| formula | space group | theory | formation energy [eV/atom] |
|---|---|---|---|
| RhCa$_2$H$_6$ | Fm$\bar{3}$m, #225 | r²SCAN | -0.65 |
| NiAc$_2$Si | Amm2, #38 | r²SCAN | -0.46 |
| Hf$_{15}$AcLaSr$_{15}$O$_{48}$ | P1, #1 | r²SCAN0 | -3.66 |
| Zn$_8$Pd$_{24}$RhY$_6$Ba$_6$ | Amm2, #38 | r²SCAN | -0.71 |